DFT results

| Compound | Space group | Case | Functional | Remark | Result |
|---|---|---|---|---|---|
| BaPdIn2Sn | I4mm | (101) surface, ending in half a plane of Ba over In | r²SCAN | - | electron work function 2.51 eV |
| Eu3Al2As4 | C2/c | (110) surface, ending in Eu over As | r2SCAN+rVV10 | - | vertical relaxation of surface europium (negative towards the centre of the slab) -0.16 Å |
| 8H-ZnS | #186 | substitutional Cl impurity at the S site, 2b site at fractional coordinates 1/3, 2/3, 0.84, optimal growth conditions for forming this defect | r2SCAN with HSE06 band edges | - | formation energy at the VBM for charge state +1 -1.43 eV; formation energy at the VBM for charge state 0 1.91 eV; formation energy at the VBM for charge state -1 5.27 eV |
| (101)-oriented chalcopyrite ZnGeP2 surface | #122 | terminated by half a plane of P, with Zn, P and Ge beneath | r²SCAN | - | unoccupied surface-state position below the conduction band edge 0.44 eV; direction-averaged surface stress (tensile positive) 2.7 N/m |
| (001)-oriented Cs4B9S9 surface | #2 | Cs-terminated, with S and Cs beneath, from the bulk band edges | r²SCAN | - | EA 1.17 eV |
| (100)-oriented VSiO9P2 surface | #130 | terminated by half a plane of O, with P, half a plane of O, O, O, VSiO, O, O, 2 O, P, P, 2 O and O beneath | r2SCAN+U | - | sphere-integrated magnetic moment of the topmost vanadium atoms 0.72 μB |
| sapphire (Al2O3) | - | substitutional Mn impurity at the Al site, growth conditions giving the lowest defect formation energy | r2SCAN with HSE06 band edges | further charges may be stable | formation energy at the VBM for charge state +1 -2.64 eV; formation energy at the VBM for charge state -1 4.92 eV |
| DyRbS2 | #166 | small hole polaron | r2SCAN+rVV10 | no self-trapped carrier was found | EST 0.00 eV |
| monoclinic Ga2O3 | - | complex of a substitutional C impurity at the O site and a substitutional Li impurity at the Ga site | r²SCAN | C_O–Li_Ga(-1) has rearranged away from the named sites | trap level Et − Ev (+2/-1) 2.50 eV |
| Be2SrN2 | #140 | substitutional S impurity at the N site, growth conditions giving the lowest defect formation energy | r2SCAN with HSE06 band edges | - | defect formation enthalpy with the Fermi energy at midgap 2.50 eV |
| (010)-oriented C8H12MgN2O8 surface | #14 | terminated by O (out of CO), with O, half a plane of H, C (out of CO), 2 C, 2 H, CH3ON, MgO2, CH3ON, 2 H, 2 C, CO, O, 2 H, O, CO and 2 C beneath | r2SCAN+rVV10 | - | surface formation energy 0.58 J m⁻² |
| LaMnSiN | P4/nmm | (001) surface, ending in N over La | r²SCAN | - | direction-averaged surface stress (tensile positive) 2.9 N/m |